With ωB97M-V//ωB97X-D3(BJ), we obtain for gaseous SbMe(NHtBu) (name: (tert-butylamido)(methyl)antimony) (remark: not checked against measurements) an AIE of 6.38 eV.
With CCSD(T)//ωB97X-D3(BJ), we obtain for gaseous HfF4(OH2) (name: aquatetrafluorohafnium) (remark: not checked against measurements; DFT may falsely share the charge between the ion's pieces) an adiabatic ionization energy (AIE) with the cation as a loose complex of fragments of 12.02 eV.
With ωB97M-V//ωB97X-D3(BJ), we obtain for gaseous Co(CO)(NMe3) (name: carbonyl(trimethylamine)cobalt) (remark: not checked against measurements) an AIE of 5.49 eV.
Calculations on gaseous Ru(CO)3(PH3) (name: tricarbonyl(phosphine)ruthenium) with ωB97M-V//ωB97X-D3(BJ) (remark: not checked against measurements; unsure, as CCSD(T) disagrees) yield an AIE of 6.65 eV.
Calculations on gaseous PtCpMe2 (name: (cyclopentadienyl)dimethylplatinum) with ωB97M-V//ωB97X-D3(BJ) (remark: not checked against measurements) yield an AIE of 6.99 eV.
With B2GP-PLYP-D3(BJ)//ωB97X-D3(BJ), we obtain for gaseous Ni(OH)(iPr-amd) (name: (N,N'-diisopropylacetamidinato)(hydroxo)nickel) (remark: not checked against measurements; a ground state's spin is unsure) an AIE of 7.39 eV.
Calculations on gaseous GaCl(hmds) (name: (bis(trimethylsilyl)amido)chlorogallium) with ωB97M-V//ωB97X-D3(BJ) (remark: not checked against measurements) yield an AIE of 6.47 eV.
Calculations on gaseous Se(hmds) (name: (bis(trimethylsilyl)amido)selenium) with ωB97M-V//ωB97X-D3(BJ) (remark: not checked against measurements; a ground state's spin is unsure) yield an AIE of 7.43 eV.
Calculations on gaseous Ag(MeCp) (name: (methylcyclopentadienyl)silver) with PBE0-D3(BJ)//ωB97X-D3(BJ) (remark: not checked against measurements) yield an AIE of 6.83 eV.
Calculations on gaseous Co(EtCp)F (name: (ethylcyclopentadienyl)fluorocobalt) with B2GP-PLYP-D3(BJ)//ωB97X-D3(BJ) (remark: not checked against measurements; a ground state's spin is unsure) yield an AIE of 8.26 eV.
With ωB97M-V//ωB97X-D3(BJ), we obtain for gaseous SbCl(NHtBu) (name: (tert-butylamido)chloroantimony) (remark: not checked against measurements) an AIE of 6.81 eV.
With B2GP-PLYP-D3(BJ)//ωB97X-D3(BJ), we obtain for gaseous Te(NHMe)(NEtMe) (name: (ethylmethylamido)(methylamido)tellurium) (remark: not checked against measurements; the ion is at best metastable) an AIE of 7.00 eV.
With ωB97M-V//ωB97X-D3(BJ), we obtain for gaseous YCpBr (name: bromo(cyclopentadienyl)yttrium) (remark: not checked against measurements) an AIE of 5.56 eV.